{"compound": "Ca3Pt2Ni7", "space_group": "R-3m", "system": "neutral Ni-on-Pt antisite, 36-atom cell, from the pure elements", "method": "PET-OMat-S (machine-learned potential)", "E_form [eV]": 0.65}
{"compound": "SrLaAs2O8", "space_group": "I-4", "system": "neutral oxygen vacancy defect (VO) (site 2 of 2), 24-atom supercell, referenced to the pure elements", "method": "r2SCAN+D4", "E_form [eV]": -1.42}
{"compound": "U2Rh2In", "space_group": "P4/mbm", "system": "neutral In vacancy, 30-atom cell, from the pure elements", "method": "r2SCAN meta-GGA", "remark": "doubtful: it includes the strain energy of another functional's geometry", "E_form [eV]": 2.38}
{"compound": "MoMnNi14", "space_group": "P4/mmm", "system": "neutral manganese antisite on the nickel site (MnNi) (site 2 of 5), 32-atom supercell, referenced to the pure elements", "method": "DFT (PBEsol)", "E_form [eV]": -0.23}
{"compound": "BaAg2Al2", "space_group": "I4/mmm", "system": "neutral silver vacancy defect (VAg), 25-atom supercell, referenced to the pure elements", "method": "DFT-LDA", "remark": "doubtful: it includes the strain energy of another functional's geometry", "E_form [eV]": 1.18}
{"compound": "Zr4SnS8", "space_group": "R-3m", "system": "neutral S interstitial, 26-atom cell, from the pure elements", "method": "r2SCAN+SOC", "remark": "doubtful: it includes the strain energy of another functional's geometry", "E_form [eV]": 0.96}
{"compound": "Ti6GaSn2", "space_group": "P31m", "system": "neutral Sn vacancy, 27-atom cell, from the pure elements", "method": "SCAN+rVV10", "remark": "doubtful: it includes the strain energy of another functional's geometry", "E_form [eV]": 4.13}
{"compound": "Sn2SiGe3", "space_group": "P1", "system": "neutral germanium vacancy defect (VGe) (site 2 of 6), 24-atom supercell, referenced to the pure elements", "method": "r2SCAN meta-GGA", "remark": "doubtful", "E_form [eV]": 2.10}
{"compound": "AgIn2Ga9", "space_group": "P4/mmm", "system": "neutral indium vacancy defect (VIn), 24-atom supercell, referenced to the pure elements", "method": "DFT (PBEsol)", "remark": "doubtful", "E_form [eV]": 0.46}
{"compound": "CoPtF6", "space_group": "P-31c", "system": "neutral platinum vacancy defect (VPt), 48-atom supercell, referenced to the pure elements", "method": "r2SCAN+rVV10", "remark": "doubtful: it includes the strain energy of another functional's geometry", "E_form [eV]": 3.11}
{"compound": "Ba2As", "space_group": "Fm-3m", "system": "neutral barium vacancy defect (VBa), 24-atom cell, As-rich growth conditions", "method": "r2SCAN meta-GGA", "E_form [eV]": -0.88}
{"compound": "HfZr2Zn3", "space_group": "P4/mmm", "system": "neutral zirconium antisite on the hafnium site (ZrHf), 24-atom supercell, referenced to the pure elements", "method": "DFT-LDA", "remark": "doubtful: it includes the strain energy of another functional's geometry", "E_form [eV]": -0.19}
{"compound": "Be2Zn4SSe5", "space_group": "P3m1", "system": "neutral beryllium antisite on the zinc site (BeZn) (site 1 of 4), 48-atom supercell, referenced to the pure elements", "method": "AM05", "remark": "doubtful: it includes the strain energy of another functional's geometry", "E_form [eV]": -0.11}
{"compound": "ScPdCuSn", "space_group": "F-43m", "system": "neutral interstitial hydrogen atom (H_i), 32-atom supercell, referenced to the pure elements", "method": "r2SCAN+D3(BJ)", "E_form [eV]": 0.57}
{"compound": "Ba3YSb2O9", "space_group": "P-3m1", "system": "neutral yttrium antisite on the barium site (YBa) (site 1 of 2), 30-atom supercell, referenced to the pure elements", "method": "MACE-MPA-0 (machine-learned potential)", "remark": "doubtful: the cell's symmetry or starting geometry may have kept it from a lower structure", "E_form [eV]": 1.70}
{"compound": "CaMg5Se6", "space_group": "C2/m", "system": "neutral magnesium vacancy defect (VMg) (site 1 of 3), 36-atom supercell, referenced to the pure elements", "method": "SG4", "remark": "doubtful: it includes the strain energy of another functional's geometry", "E_form [eV]": 4.47}
{"compound": "Ta4CN", "space_group": "C2/m", "system": "neutral tantalum vacancy defect (VTa) (next to 2 C and 1 N), 36-atom supercell, referenced to the pure elements", "method": "r2SCAN+SOC", "remark": "doubtful: it includes the strain energy of another functional's geometry", "E_form [eV]": 3.60}
{"compound": "CuMnSeTe", "space_group": "Cm", "system": "neutral manganese vacancy defect (VMn), 32-atom supercell, referenced to the pure elements", "method": "PET-OMat-S (machine-learned potential)", "E_form [eV]": 1.21}
{"compound": "YCo3Cu2", "space_group": "P6/mmm", "system": "neutral interstitial boron atom (B_i), 36-atom supercell, referenced to the pure elements", "method": "SevenNet-l3i5 (machine-learned potential)", "E_form [eV]": 0.29}
{"compound": "Pd3CuO6", "space_group": "Cmmm", "system": "neutral native copper interstitial (Cu_i), 30-atom supercell, referenced to the pure elements", "method": "DFT (PBEsol)", "E_form [eV]": 0.88}
{"compound": "Fe6AlGe", "space_group": "P-6m2", "system": "neutral germanium antisite on the iron site (GeFe) (site 2 of 2), 24-atom supercell, referenced to the pure elements", "method": "r2SCAN meta-GGA", "E_form [eV]": 0.86}
{"compound": "InSbSTe2", "space_group": "P1", "system": "neutral tellurium vacancy defect (VTe) (site 2 of 4), 30-atom supercell, referenced to the pure elements", "method": "PET-OMat-S+D3(BJ) (machine-learned potential)", "E_form [eV]": 0.99}
{"compound": "In2Al3As4Sb", "space_group": "I-4m2", "system": "neutral Al-on-As antisite (site 1 of 2), 30-atom cell, from the pure elements", "method": "HSE06 hybrid DFT", "remark": "doubtful: it includes the strain energy of another functional's geometry", "E_form [eV]": 3.41}
{"compound": "Hf2ZrRh", "space_group": "P4/mmm", "system": "neutral Hf-on-Rh antisite, 32-atom cell, from the pure elements", "method": "MACE-MPA-0 (machine-learned potential)", "E_form [eV]": 2.61}
{"compound": "Pt12GaSn3", "space_group": "P4/mmm", "system": "neutral Pt vacancy (site 5 of 5), 32-atom cell, from the pure elements", "method": "PET-OMat-S (machine-learned potential)", "E_form [eV]": 0.58}
{"compound": "ZnIn5Te8", "space_group": "C2", "system": "neutral Te vacancy (site 4 of 4), 28-atom cell, from the pure elements", "method": "r2SCAN meta-GGA", "E_form [eV]": 0.53}
{"compound": "BaFe4Sb12", "space_group": "Im-3", "system": "neutral Sb vacancy, 34-atom cell, from the pure elements", "method": "r2SCAN+rVV10", "remark": "doubtful", "E_form [eV]": 2.22}
{"compound": "Zr2Nb2CN", "space_group": "P4mm", "system": "neutral Zr vacancy (next to 1 N), 24-atom cell, from the pure elements", "method": "WC", "remark": "doubtful: it includes the strain energy of another functional's geometry", "E_form [eV]": 3.07}
{"compound": "Mg2Cu3Ge", "space_group": "R-3m", "system": "neutral interstitial boron atom (B_i), 24-atom supercell, referenced to the pure elements", "method": "PET-OMat-S (machine-learned potential)", "E_form [eV]": 2.49}
{"compound": "LaPd4Ag2", "space_group": "I4/mmm", "system": "neutral silver vacancy defect (VAg), 28-atom supercell, referenced to the pure elements", "method": "HSE06 hybrid DFT", "remark": "doubtful: it includes the strain energy of another functional's geometry", "E_form [eV]": 1.42}
{"compound": "YSc4AlN6", "space_group": "C2/m", "system": "neutral nitrogen vacancy defect (VN) (site 1 of 4), 36-atom supercell, referenced to the pure elements", "method": "HSE06 hybrid DFT", "remark": "doubtful: it includes the strain energy of another functional's geometry", "E_form [eV]": 3.46}
{"compound": "Rh2ZnIn5", "space_group": "P4_2/m", "system": "neutral zinc antisite on the indium site (ZnIn) (2-fold site), 32-atom supercell, referenced to the pure elements", "method": "HSE06 hybrid DFT", "remark": "doubtful: it includes the strain energy of another functional's geometry", "E_form [eV]": 0.05}